Simulation summary

1. FeRh2 (No. 164): r2SCAN mean Bader basin volume (Fe) 10.6 Å³, mean Bader basin volume (Rh) 14.9 Å³
2. Nb2WSe2S4 (Cm): r2SCAN+rVV10 mean Bader basin volume (Nb) 12.5 Å³, mean Bader basin volume (W) 14.3 Å³, mean Bader basin volume (Se) 23.7 Å³, mean Bader basin volume (S) 23.3 Å³
3. LaNbO6Ti (No. 33): r2SCAN mean Bader basin volume (La) 17.8 Å³, mean Bader basin volume (Ti) 7.0 Å³, mean Bader basin volume (Nb) 9.1 Å³, mean Bader basin volume (O) 13.2 Å³
4. AsYZr (No. 139): r2SCAN mean Bader basin volume (Y) 17.5 Å³, mean Bader basin volume (Zr) 18.8 Å³, mean Bader basin volume (As) 30.2 Å³
5. C10H20N4O6 (No. 14): r2SCAN+rVV10 mean Bader basin volume (C) 7.5 Å³, mean Bader basin volume (H) 4.9 Å³, mean Bader basin volume (O) 16.5 Å³, mean Bader basin volume (N) 13.2 Å³
6. BaBiHMg (No. 156): r2SCAN+rVV10 mean Bader basin volume (Ba) 29.1 Å³, mean Bader basin volume (Mg) 7.6 Å³, mean Bader basin volume (Bi) 55.4 Å³, mean Bader basin volume (H) 13.4 Å³
7. CaCuScTe3 (No. 11): r2SCAN+rVV10 mean Bader basin volume (Ca) 14.8 Å³, mean Bader basin volume (Cu) 14.9 Å³, mean Bader basin volume (Sc) 11.7 Å³, mean Bader basin volume (Te) 40.0 Å³
8. As3Ca3Ni2 (No. 63): r2SCAN mean Bader basin volume (Ca) 13.9 Å³, mean Bader basin volume (Ni) 16.5 Å³, mean Bader basin volume (As) 27.5 Å³